compound  case  functional  remark  result
CH2CHCHCH adsorbed on Si-terminated tetragonal MoSi2(112)  -  rev-vdW-DF2  -  d_min(C–Si), adsorbate C to surface Si 1.82 Å; d_min(C–Mo), adsorbate C to surface Mo 2.46 Å; max. C-H bond length (adsorbate) 1.10 Å; longest carbon-carbon bond length in the adsorbate 1.48 Å
nitrogen at the Σ7 (321)[-111] symmetric tilt grain boundary in fcc rhodium  solute coverage of one atom per 0.81 nm²  r²SCAN  not checked against measurements; the host has moments that may be an artifact  FS segregation energy with the solute in its most stable site on either fracture surface, interstitial site in bulk Rh as zero (negative = bound) -2.38 eV